Computed values

* Ti3Co2Ga3 (P31m), neutral Ga-on-Ti antisite, 24-atom cell: vdW-DF2 density of states within about 0.4 eV of the Fermi level 0.641 states/eV per atom
* Ca-Mg compound Ca4Mg (#87): SG4 density of states within about 0.4 eV of the Fermi level 1.152 states/eV per atom
* lanthanum manganese cobalt arsenide La2MnCo3As4 (#115), P_As center (site 2 of 3), substituted fraction x = 1/16: PBEsol (remark: not the ground state) density of states within about 0.4 eV of the Fermi level 0.681 states/eV per atom, spin polarisation near the Fermi level 0.04 %, net spin moment of the cell 11.72 μB, largest spin moment on one atom 2.913 μB
* tungsten nitride W2N3 (#194), B_N center (3-fold site), substituted fraction x = 1/24: optB88-vdW density of states within about 0.4 eV of the Fermi level 0.236 states/eV per atom
* lanthanum chromium carbide La2Cr2C3 (#12): r2SCAN+rVV10 density of states within about 0.4 eV of the Fermi level 0.635 states/eV per atom
* TiAl3-type TaPd3, Mo_Pd center (site 1 of 2), substituted fraction x = 1/27: r2SCAN+SOC density of states within about 0.4 eV of the Fermi level 0.445 states/eV per atom
* calcium ruthenium platinum silicide Ca2RuPt3Si4 (#115), neutral V_Pt center (4-fold site), calculated in a cell of 40 atoms: PBEsol density of states within about 0.4 eV of the Fermi level 0.431 states/eV per atom
* barium hafnium arsenide BaHfAs2 (#166): OFR2 density of states within about 0.4 eV of the Fermi level 0.176 states/eV per atom